[r2SCAN+rVV10] CoCp(CO)2 adsorbed on bare Ru(0001), intact molecule, surface coverage 0.99 nm^-2 (remark: at best metastable, as a reacted form is lower in r2SCAN+rVV10): d_min(Co_ads-Ru_surf) = 2.62 angstrom, d_min(C_ads-Ru_surf) = 2.12 angstrom, d_min(O_ads-Ru_surf) = 2.16 angstrom, largest Δr(Co–C) upon adsorption = 0.179 angstrom, largest Δr(C–O) upon adsorption = 0.103 angstrom, largest change in C–C bond distance upon adsorption = -0.013 angstrom